According to GFN1-xTB (tight binding), 2H-SiC [P6₃mc] (started as wurtzite) has an energy relative to the P3m1 phase of 22.94 meV per atom. At the GLLB-SC level, cesium mercury chloride (Cs₂HgCl₄) [P2₁] (-1.6% biaxial strain in the (010) plane) (remark: doubtful) shows a hole conductivity effective mass (directional harmonic mean) of 1.762 m_0. According to DFT-PBE, orthorhombic ZnSiN₂ [Pna2₁] (-2% biaxial strain in the (010) plane) (remark: without LO-TO splitting) has an ω_max(Γ) of 938 1/cm. At the DFT (LDA) level, GeSiS₂Se₂ [P1] (P1 order with 58% unlike pairs) shows an atomic volume of 23 Å3/atom.